Simulation summary

Task: estimate the r²SCAN+D3(BJ)-ATM+SOC result for N3 Nb2 Zr1 (space group R32, #155).
Answer: density of states N(E) averaged over approximately E_F ± 0.4 eV 0.331 states/eV per atom

Task: estimate the HISS result for In1 La1 Ru1 (space group P-62m, #189).
Answer: density of states N(E) averaged over approximately E_F ± 0.2 eV 0.568 states/eV per atom